Simulation summary

With the study of adsorption in HSE06 (starting from r2SCAN's structures), we obtain for a (130)-oriented surface of GaHf4C2 [Cmcm] an adsorption energy of H by HSE06 of -1.44 eV, an adsorption energy of Cl by HSE06 of -2.81 eV and an adsorption energy of H less that of Cl by HSE06 of 1.37 eV.

With the study of adsorption in HSE06 (starting from r2SCAN's structures), we obtain for a (101)-oriented surface of HgAg2GeTe4 [I-4] (remark: at this coverage) an adsorption energy of H by HSE06 of 0.78 eV.